Simulation summary

Formula, Symmetry, Functional, in-plane electron effective mass [m_0], Electron density-of-states effective mass [m_0], Effective conduction band density of states (300 K) [per cm³], Energy distance from the lowest conduction band to the next [eV], Hole effective mass mh* [m_0], in-plane effective mass of holes [m_0]
GaOF, Pmmn, r²SCAN+rVV10, 0.35, 0.38, 5.9e+18, 2.86, 1.6, 1.1
MgGeF4, C2, r²SCAN+rVV10, 1.3, 2.8, 1.2e+20, 0.65, 3.0, 2.2